Calculated properties

r²SCAN+D3(BJ) gives trigonal TiSSe in P3m1 a mass density of 4.258 g/cc, a ⟨d_NN⟩ of 2.487 Å, an a-axis lattice constant of 3.407 Å, a c of 24.66 Å and an average distance from the Ti site to its 6 nearest neighbors of 2.501 Å.
r2SCAN predicts that tetragonal LaFe2SiP in I4mm has a mass density of 6.488 g/cc, a ⟨d_NN⟩ of 2.400 Å, an a-axis lattice constant of 3.931 Å, a c of 10.26 Å and an average distance from the La site to its 18 nearest neighbors of 3.246 Å.
r2SCAN gives Ca2CuAuGa in Cm a mass density of 6.294 g/cc, a ⟨d_NN⟩ of 2.765 Å, a mean nearest-neighbour (NN) distance of copper for a coordination number of 10 of 2.921 Å and a mean nearest-neighbour (NN) distance of gold for a coordination number of 10 of 2.946 Å.
r2SCAN predicts that rhombohedral Sb2GaP3 in R3 has a mass density of 4.433 g/cc, a ⟨d_NN⟩ of 2.501 Å, an a-axis lattice constant of 7.811 Å, a c of 17.28 Å and an average distance from the Sb site to its 4 nearest neighbors of 2.662 Å.
r2SCAN predicts that trigonal intermetallic MgLaNi2Ga2 in P-3m1 has a mass density of 6.454 g/cc, a ⟨d_NN⟩ of 2.604 Å, an a-axis lattice constant of 4.198 Å, a c of 7.082 Å and an average distance from the Ga site to its 4 nearest neighbors of 2.465 Å.
PBEsol predicts that Nd6IrO12 in R-3 (remark: doubtful) has a mass density of 7.826 g/cc, a ⟨d_NN⟩ of 2.147 Å, an a-axis lattice constant of 9.913 Å, a c of 9.347 Å and an average distance from the Nd site to its 7 nearest neighbors of 2.352 Å.
r2SCAN predicts that Mn4ZnAl in Cmmm has a mass density of 7.615 g/cc, a ⟨d_NN⟩ of 2.384 Å, an a-axis lattice constant of 3.923 Å, a lattice parameter b of 8.837 Å, a c of 3.926 Å and an average distance from the Zn site to its 14 nearest neighbors of 2.642 Å.
PBEsol gives PrCoCuB2 in F222 a mass density of 7.724 g/cc, a ⟨d_NN⟩ of 2.203 Å, a mean nearest-neighbour (NN) distance of cobalt for a coordination number of 4 of 2.038 Å and a mean nearest-neighbour (NN) distance of copper for a coordination number of 4 of 2.038 Å.
PBEsol predicts that tetragonal intermetallic Ti2Au in I4/mmm has a mass density of 9.799 g/cc, a ⟨d_NN⟩ of 2.799 Å, an a-axis lattice constant of 2.985 Å, a c of 11.14 Å and an average distance from the Au site to its 8 nearest neighbors of 2.822 Å.
r2SCAN predicts that cubic intermetallic CrRh3 in Pm-3m has a mass density of 11.03 g/cc, a ⟨d_NN⟩ of 2.678 Å, an a-axis lattice constant of 3.787 Å and an average distance from the Rh site to its 12 nearest neighbors of 2.678 Å.
PBEsol predicts that Cs4SSe in R-3m has a mass density of 3.958 g/cc, a ⟨d_NN⟩ of 3.487 Å, an a-axis lattice constant of 5.754 Å, a c of 28.21 Å and an average distance from the Cs site to its first coordination shell of 3.742 Å.
r2SCAN predicts that monoclinic TiSi3O8 in C2/m has a mass density of 4.269 g/cc, a ⟨d_NN⟩ of 1.786 Å, an a-axis lattice constant of 8.535 Å, a lattice parameter b of 5.524 Å, a c of 4.293 Å and a lattice angle β of the conventional cell of 90.89 °.
r2SCAN predicts that Ba4PI2Br3 in Cm has a mass density of 4.123 g/cc, a ⟨d_NN⟩ of 3.280 Å, an a-axis lattice constant of 21.21 Å, a lattice parameter b of 4.858 Å, a c of 9.024 Å and a lattice angle β of the conventional cell of 111.6 °.
r2SCAN gives hexagonal vanadium tungsten germanide VWGe in P-62m a mass density of 11.56 g/cc, a ⟨d_NN⟩ of 2.549 Å, an a-axis lattice constant of 6.957 Å, a c of 3.160 Å and an average distance from the V site to its 13 nearest neighbors of 2.841 Å.
r2SCAN gives orthorhombic intermetallic Mg2RuGa in Imm2 a mass density of 5.706 g/cc, a ⟨d_NN⟩ of 2.642 Å, an a-axis lattice constant of 3.367 Å, a lattice parameter b of 4.335 Å, a c of 8.750 Å and an average distance from the Ga site to its 14 nearest neighbors of 2.937 Å.
PBEsol gives orthorhombic intermetallic CrRu5 in Cmmm (remark: doubtful) a mass density of 11.79 g/cc and a lattice parameter b of 11.23 Å.